Calculated properties

hexagonal intermetallic Y3Mg3ZnGa2 [P-62m, hexagonal] / r2SCAN / stiffness matrix element C11: 107 GPa / stiffness matrix element C12: 25.9 GPa / stiffness matrix element C13: 52.3 GPa / stiffness matrix element C33: 91.4 GPa / stiffness matrix element C44: 64.6 GPa
triclinic C16H38Br2N2O2 [P-1, triclinic] / HSE06 / calculated smallest direct gap: 6.59 eV / calculated band gap in the presence of spin-orbit coupling: 6.37 eV
monoclinic calcium hafnium ruthenium oxide Ca2HfRuO6 [P21/c, monoclinic] / r2SCAN / calculated insulating-spin bandgap: 2.45 eV
tetragonal intermetallic ScMgSn [I4/mmm, tetragonal] / r2SCAN (remark: metallic, and in good metals electrons carry most of the heat) / K/μ: 1.63 / longitudinal wave velocity: 5.11 km/s / shear-wave speed c_s: 2.97 km/s / average sound speed v_avg: 3.29 km/s / Θ_D: 345 K / glass limit of κ_lat: 0.76 W/(m·K)